DFT results

When BN in F-43m is calculated with GW (G0W0@PBEsol), the computed band gap is 5.98 eV. Experiment gives it a band gap of 6.4 eV (zincblende, 300 K, indirect).
When HgK<sub>4</sub>P<sub>2</sub> in R-3m, rhombohedral is calculated with GLLB-SC, the computed band gap is 3.11 eV.